DFT results

Compound  Space group  System  Theory  Result
Mg31ZnO32  Pm-3m, #221  -  r²SCAN0  V/N 9.1 Å³ per atom
Sr2CaUO6(001)  P2_1/c, #14  -  DFT-r2SCAN  γ_surf 1.03 J m⁻²
AgHg2AlTe4(001)  I-42m, #121  -  r²SCAN+rVV10  γ_surf 0.24 J m⁻²
rock-salt ScN  Fm-3m  element: N  r²SCAN, initial state alone  mean N 1s core-electron binding energy (CEBE) neglecting final-state effects 394.63 eV; largest initial-state N 1s core-level shift between any two sites 0.00 eV
Ba3TlN  C2/m  -  DFT-r2SCAN  total magnetic moment per atom 0.00 μ_B/atom
Ba15YZr4Ti12O48  Cm, #8  -  DFT-r2SCAN  V/N 13.4 Å³ per atom
Y2Pt4AlSi3(100)  P-4m2, #115  -  DFT-r2SCAN  γ_surf 1.51 J m⁻²
Hf2ZrGe2(311)  Cmmm, #65  -  the study of adsorption in HSE06 (starting from r²SCAN's structures)  E_ads(H) from HSE06 -1.36 eV; ΔE_ads(OH) at the HSE06 level -2.476 eV; atomic hydrogen adsorption energy minus OH adsorption energy with the HSE06 hybrid functional 1.11 eV